At the r2SCAN+rVV10 level, a parallel bilayer of PtS2 on H-MoTe2 sliding from AbA BcA to AbA CaB stacking (sites labeled bottom to top, uppercase for anions and lowercase for cations, strained to the same lattice parameter) (remark: not checked against measurements) shows a lattice parameter a of 3.532 Å, a biaxial strain of the H-MoTe2 layer of -0.13 %, an in-plane biaxial strain of the PtS2 layer of 0.12 %, a change in the potential step ΔV = V(vacuum above) − V(vacuum below) of 180.6 mV, a switchable out-of-plane polarization P_2D (half the absolute change in dipole per area) of 0.799 pC/m and an interlayer binding energy (in AbA BcA stacking) of 21.52 meV/Å². At the LAK on r2SCAN geometries level, an O atom (bonded to 2 In and 1 Ga; 2.75 Å from the defect) at an O vacancy holding one H (charge +1; as H on metal; the missing O was bonded to 3 In and 1 Ga; nearest metals Ga at 1.8 Å, In at 2.3 Å, In at 2.4 Å, In at 2.8 Å and In at 3.7 Å) in amorphous In-Ga-O with In:Ga = 3:1 (remark: such values missed their lab check; a learned potential made the glass) shows an oxygen-17 quadrupolar coupling C_Q of 3.91 MHz.